crystal, case, functional, remark, mean ICOHP of the intact back bonds to Hf before the modification (surface O bonded to 1 H of the added atoms) [eV], mean ICOHP of the intact back bonds to Hf after the modification (surface O bonded to 1 H of the added atoms) [eV]
"a rearranged form of bare monoclinic HfO2(001), after adsorbing 0.9 HCl per nm²", 1.05 nm² cell, r2SCAN+rVV10, from a provisional projection, -6.89, -4.35